bare Ir(111), surface Ir atom (bonded to 9 Ir, and to Mg of the adsorbate; level with the adsorbate-free surface's top heavy atom; one of 3 alike) beside reacted MgCp2 (split into C5H5Mg (on Ir) and C5H5 (on Ir)), coverage 0.98 per nm² by r²SCAN on r²SCAN+rVV10 geometries (remark: other products may be lower) -> ground-state QTAIM charge of Ir -0.28 e, q_Bader(Ir) with the core hole (hole charge included) -0.41 e